Simulation summary

compound; space group; theory; remark; mean first-shell distance at the Se site [Å]
monoclinic LuSe2; #12; r2SCAN meta-GGA; -; 2.751
monoclinic LiSe8; #5; r2SCAN meta-GGA; -; 2.279
monoclinic Ga2Al3Se8; #12; r2SCAN meta-GGA; -; 2.519
orthorhombic ordered Hf0.5Ti0.5Se2; #31; r2SCAN meta-GGA; doubtful: the result may have an error that comes from the set-up or the analysis; 2.576
Nb2Se5; C2/m; r2SCAN meta-GGA; -; 2.439
monoclinic carbon diselenide; #15; r²SCAN+D3(BJ); -; 1.692
monoclinic Ag2HgSiSeTe3; #8; HSE06 hybrid DFT; -; 2.257
monoclinic BaSiSe3; #12; r2SCAN meta-GGA; -; 2.270
Bi2OSe2; C2/m; r²SCAN+D3(BJ); -; 2.804
monoclinic LiSe2; #14; HSE06 hybrid DFT; -; 2.263
monoclinic Pd2Se2IBr3; #6; r²SCAN+rVV10; -; 2.584
monoclinic Ba2GeSe4; #11; HSE06 hybrid DFT; -; 2.349